We ran r²SCAN on rhombohedral YZr4N2 [R-3m, no. 166] and found that its formation enthalpy is -1.10 eV per atom. We ran r²SCAN on hexagonal Hf5Al4 [P63/mcm, no. 193] and found that its formation enthalpy is -0.37 eV per atom. When hexagonal Re2Si [P-62m, no. 189] is calculated with r²SCAN, the formation enthalpy is 0.09 eV per atom. When hexagonal TaV8Zn3Ga2C4 [P-6m2, no. 187] is calculated with r²SCAN, the formation enthalpy is -0.43 eV per atom. When Ti6AgIn [P4/mmm] is calculated with r²SCAN, the formation enthalpy is -0.05 eV per atom. We ran r²SCAN on D019 Ti3In and found that its formation enthalpy is -0.18 eV per atom. When cubic MnSc3N4 [Pm-3m, no. 221] is calculated with r²SCAN, the formation enthalpy is -1.75 eV per atom. We ran r²SCAN on V2Be [I4/mcm] and found that its formation enthalpy is -0.07 eV per atom. When Co20Al3B6 [Fm-3m] is calculated with r²SCAN, the formation enthalpy is -0.20 eV per atom. We ran GGA-PBEsol on tetragonal LaPtAlO [P4/nmm, no. 129] and found that its formation enthalpy is -1.89 eV per atom. When tetragonal Nb2Ru2Ir [I4/mmm, no. 139] is calculated with r²SCAN, the formation enthalpy is -0.27 eV per atom. When tetragonal Th4Cr2Co2Si6CSe2 [I4/mmm, no. 139] is calculated with r²SCAN, the formation enthalpy is -0.86 eV per atom. When Sc3N2 [R-3m] is calculated with rev-vdW-DF2, the formation enthalpy is -1.69 eV per atom.